Computed values

## Hf2SiN4 (space group Pm, no. 6), in the Ge2SiN4 lattice
PW91 results
calculated band gap: 0.7 eV

## TaLi3Se2Te2 (space group Cmm2, no. 35)
HSE results
calculated band gap: 2.8 eV

## Al7Co (space group Pmmm, no. 47), +0.5% (001) biaxial strain
LDA results
calculated band gap: 0.0 eV

## Ti2W (space group Cmmm)
r²SCAN results
calculated band gap: 0.0 eV